{"compound": "1T-TiTe2", "space_group": "P-3m1", "system": "+1% uniaxial strain along [11-20]", "method": "HISS", "density of states within about 0.2 eV of the Fermi level [states/eV per atom]": 0.235, "mean Fermi velocity [10⁵ m/s]": 4.436}
{"compound": "AgCuPd2La2Ca2", "space_group": "Cm", "method": "r²SCAN+SOC", "density of states within about 0.2 eV of the Fermi level [states/eV per atom]": 0.668}
{"compound": "molybdenum(III) chloride (MoCl3)", "space_group": "Pm-3m", "system": "external pressure of 1.5 GPa", "method": "DFT-r2SCAN", "density of states within about 0.2 eV of the Fermi level [states/eV per atom]": 1.136, "mean Fermi velocity [10⁵ m/s]": 3.706}
{"compound": "Sc5Si4 (scandium silicide)", "space_group": "C2/m", "method": "DFT-PBEsol", "density of states within about 0.2 eV of the Fermi level [states/eV per atom]": 0.671, "shear modulus (Hill average) [GPa]": 66.28, "Young's modulus (Hill average) [GPa]": 162.6, "Poisson's ratio (Hill average)": 0.227, "longitudinal speed of sound in a polycrystal [km/s]": 7.421, "transverse speed of sound in a polycrystal [km/s]": 4.411}
{"compound": "YGa intermetallic", "space_group": "Cmcm", "method": "DFT-HSE06", "density of states within about 0.2 eV of the Fermi level [states/eV per atom]": 0.590, "mean Fermi velocity [10⁵ m/s]": 3.126, "shear modulus (Hill average) [GPa]": 50.79, "Young's modulus (Hill average) [GPa]": 122.7, "Poisson's ratio (Hill average)": 0.208, "longitudinal speed of sound in a polycrystal [km/s]": 5.022}
{"compound": "W2RuCo", "space_group": "P4/mmm", "method": "SCAN", "density of states within about 0.2 eV of the Fermi level [states/eV per atom]": 0.718, "mean Fermi velocity [10⁵ m/s]": 5.449}
{"compound": "MgHf3N4 (magnesium hafnium nitride)", "space_group": "I4/mmm", "system": "uniaxial strain ∥ [001]: +0.75%", "method": "mBEEF", "density of states within about 0.2 eV of the Fermi level [states/eV per atom]": 0.191, "energy relative to the unstrained cell [meV/atom]": 0.995, "uniaxial stress, positive in tension [GPa]": 3.490}
{"compound": "CoIr3Ge2 (cobalt iridium germanide)", "space_group": "P-6m2", "method": "DFT (LDA)", "density of states within about 0.2 eV of the Fermi level [states/eV per atom]": 0.636}
{"compound": "Ni3Zn2Sn intermetallic", "space_group": "P-3m1", "system": "sheared by +3.6% between the [11-20] and [0001] axes", "method": "MGGAC", "density of states within about 0.2 eV of the Fermi level [states/eV per atom]": 0.479}
{"compound": "MnCo2InN (manganese cobalt indium nitride)", "space_group": "P4/mmm", "system": "uniaxial [001] strain of +1.6%, laterally clamped", "method": "DFT-r2SCAN", "density of states within about 0.2 eV of the Fermi level [states/eV per atom]": 0.466, "spin polarisation near the Fermi level [%]": -53.00, "largest spin moment on one atom [μB]": 3.382}
{"compound": "InAu2Sb", "space_group": "P4/mmm", "system": "+1% uniaxial strain along [100]", "method": "HSEsol", "density of states within about 0.2 eV of the Fermi level [states/eV per atom]": 0.332, "mean Fermi velocity [10⁵ m/s]": 12.01}
{"compound": "Sr2CdAl7 intermetallic", "space_group": "P-4m2", "method": "DFT (LDA)", "density of states within about 0.2 eV of the Fermi level [states/eV per atom]": 0.224}
{"compound": "Pt3AgCu4", "space_group": "P2/m", "method": "DFT-r2SCAN", "density of states within about 0.2 eV of the Fermi level [states/eV per atom]": 0.376}
{"compound": "Nb2Ru", "space_group": "I4/mcm", "method": "DFT-r2SCAN", "density of states within about 0.2 eV of the Fermi level [states/eV per atom]": 1.001}
{"compound": "VRu8", "space_group": "I4/mmm", "method": "LDA (VWN)", "density of states within about 0.2 eV of the Fermi level [states/eV per atom]": 1.192}
{"compound": "PdAuCu3", "space_group": "C2/c", "system": "+4.5% shear strain between [010] and [100]", "method": "DFT-r2SCAN", "density of states within about 0.2 eV of the Fermi level [states/eV per atom]": 0.292, "energy relative to the unstrained cell [meV/atom]": 5.760, "shear stress [GPa]": 3.053}
{"compound": "manganese monotelluride (MnTe)", "space_group": "P4/nmm", "system": "using the CoTe cell parameters", "method": "DFT (LDA)", "density of states within about 0.2 eV of the Fermi level [states/eV per atom]": 0.759, "mean Fermi velocity [10⁵ m/s]": 2.698, "spin polarisation near the Fermi level [%]": 34.18, "largest spin moment on one atom [μB]": 1.640, "expt.": "unstrained MnTe (NiAs type, P63/mmc): ordered moment 5 μB (for Mn)"}
{"compound": "VRh", "space_group": "P4/mmm", "method": "rMS-RPBEl", "density of states within about 0.2 eV of the Fermi level [states/eV per atom]": 1.060, "mean Fermi velocity [10⁵ m/s]": 4.426}
{"compound": "WHfTe4", "space_group": "Cm", "method": "rVV10", "density of states within about 0.2 eV of the Fermi level [states/eV per atom]": 0.692}
{"compound": "Ti8Co intermetallic", "space_group": "I4/mmm", "system": "external pressure of 12 GPa", "method": "DFT (LDA)", "density of states within about 0.2 eV of the Fermi level [states/eV per atom]": 1.565}
{"compound": "La4PdAg3 intermetallic", "space_group": "Pmm2", "method": "DFT-PBEsol", "density of states within about 0.2 eV of the Fermi level [states/eV per atom]": 0.987}
{"compound": "Co4Pt5Cd intermetallic", "space_group": "P4/mmm", "system": "using the Co4Pt5Zn cell parameters", "method": "DFT-r2SCAN", "density of states within about 0.2 eV of the Fermi level [states/eV per atom]": 0.709, "spin polarisation near the Fermi level [%]": -60.59, "largest spin moment on one atom [μB]": 2.167, "orbital moment of the most magnetic element [μB]": 0.106}
{"compound": "CoPt3Ni2V3", "space_group": "Imm2", "method": "DFT-HSE06", "density of states within about 0.2 eV of the Fermi level [states/eV per atom]": 0.816}
{"compound": "Nb2VCN2", "space_group": "P-3m1", "system": "using the TaNb2CN2 cell parameters", "method": "DFT (LDA)", "density of states within about 0.2 eV of the Fermi level [states/eV per atom]": 0.654, "largest spin moment on one atom [μB]": 0.000}
{"compound": "CdPt5Pd2 intermetallic", "space_group": "I4/mmm", "system": "sheared by +3.6% between the [001] and [100] axes", "method": "HISS", "density of states within about 0.2 eV of the Fermi level [states/eV per atom]": 0.563, "shear stress [GPa]": 2.405}
{"compound": "Sc4RuNi2Zn intermetallic", "space_group": "R-3m", "method": "DFT-PBEsol", "density of states within about 0.2 eV of the Fermi level [states/eV per atom]": 0.598, "shear modulus (Hill average) [GPa]": 52.70, "Young's modulus (Hill average) [GPa]": 137.1, "elastic constant C11 [GPa]": 185.7, "elastic constant C12 [GPa]": 85.26, "elastic constant C13 [GPa]": 76.16}
{"compound": "carborundum (SiC)", "space_group": "P-4m2", "system": "(001)-plane biaxial strain: +1%, cell clamped out of plane", "method": "DFT (LDA)", "density of states within about 0.2 eV of the Fermi level [states/eV per atom]": 0.261, "energy relative to the unstrained cell [meV/atom]": 2.496, "mean in-plane stress, positive in tension [GPa]": 3.759}
{"compound": "Sn5C4O", "space_group": "R-3m", "method": "DFT-HSE06", "density of states within about 0.2 eV of the Fermi level [states/eV per atom]": 0.163}
{"compound": "B19 PtV", "system": "uniaxial strain ∥ [100]: +3.6%", "method": "DFT-PBEsol", "remark": "doubtful: the average over energy may be far from the value at the Fermi level itself, and can even change the other way", "density of states within about 0.2 eV of the Fermi level [states/eV per atom]": 1.017}
{"compound": "Sn4N2TeSe", "space_group": "P-6m2", "method": "MS1", "remark": "doubtful", "density of states within about 0.2 eV of the Fermi level [states/eV per atom]": 0.381}
{"compound": "V2Cu3Ni3 intermetallic", "space_group": "Pmmm", "system": "uniaxial strain ∥ [010]: +2.4%", "method": "TASK", "density of states within about 0.2 eV of the Fermi level [states/eV per atom]": 0.983, "spin polarisation near the Fermi level [%]": 90.27, "largest spin moment on one atom [μB]": 2.158}
{"compound": "Sr2IrPtSi2 (strontium iridium platinum silicide)", "space_group": "P-4m2", "system": "sheared by +3.6% between the [100] and [001] axes", "method": "DFT-r2SCAN", "density of states within about 0.2 eV of the Fermi level [states/eV per atom]": 0.297, "energy relative to the unstrained cell [meV/atom]": 2.183, "shear stress [GPa]": 0.791}